Computed values

At the r²SCAN molecular dynamics level, the recoil ejection of AlF2 from the surface of rearranged form of amorphous Al2O3 with F, then modified (O replaced by 2 F: 0.9 per nm²) (one run with AlF<sub>2</sub> recoiling as a unit at an initial 15.64 eV along the outward normal, bound to the surface by 2 Al–O bonds, its Al starting 1.32 Å below the uppermost atom, 1.11 nm² supercell at 0 K) (remark: a learned potential made the glass) shows a z(7.93 fs) − z(0) for AlF<sub>2</sub> of 0.53 angstrom, a z(16 fs) − z(0) for AlF<sub>2</sub> of 1.05 angstrom, a z(24.36 fs) − z(0) for AlF<sub>2</sub> of 1.54 angstrom, a z(33.17 fs) − z(0) for AlF<sub>2</sub> of 2.03 angstrom, a z(42.67 fs) − z(0) for AlF<sub>2</sub> of 2.50 angstrom and a z(55.31 fs) − z(0) for AlF<sub>2</sub> of 3.06 angstrom.